First-principles data

r²SCAN+rVV10 predicts that rhombohedral ZnAlBiTe (R3m) has a magnetic moment of 0.00 μB per atom.
r²SCAN gives orthorhombic Cu4Te3Se (Pmm2) a magnetic moment of 0.00 μB per atom.
r²SCAN predicts that tetragonal LiCuAl2S4 (I-4) has a magnetic moment of 0.00 μB per atom.
r²SCAN+rVV10 gives orthorhombic BiSc3Te2 (Immm) a magnetic moment of 0.00 μB per atom.
r²SCAN predicts that trigonal ZrNi3Ga2 (P-3m1) has a magnetic moment of 0.00 μB per atom.
r²SCAN gives Sr3Bi2Se6 (C2/m) a magnetic moment of 0.00 μB per atom.
GGA-PBEsol predicts that tetragonal ThGa2 (I41/amd) has a magnetic moment of 0.00 μB per atom.
r²SCAN+rVV10 gives tetragonal CaFeC (P4/nmm) a magnetic moment of 0.00 μB per atom.
revTPSS gives tetragonal DyCuAl3 (I4mm) (remark: 4f moments left out) a magnetic moment of 0.00 μB per atom.
r²SCAN predicts that hexagonal CaCd7O8 (P-6m2) has a magnetic moment of 0.00 μB per atom.
r²SCAN+U gives La3YCu28O48 (Fm-3) (remark: the magnetic order is undecided) a magnetic moment of 0.00 μB per atom.
r²SCAN predicts that hexagonal CrIr3 (P63/mmc) has a magnetic moment of 0.25 μB per atom.
r²SCAN+rVV10 predicts that hexagonal LiMgSb (P63mc) has a magnetic moment of 0.00 μB per atom.
r²SCAN gives cubic Cs16BrF15 (Fm-3m) a magnetic moment of 0.00 μB per atom.
r²SCAN gives cubic NiAsSe (P213) a magnetic moment of 0.00 μB per atom.
r²SCAN gives orthorhombic GeRu3O8 (Immm) a magnetic moment of 0.17 μB per atom.